DFT results

[r2SCAN] intermetallic MnCoIrGa (F4̄3m, cubic): real relative permittivity (n² − k²) at 633 nm = 12, imaginary part of the dielectric function at 633 nm = 23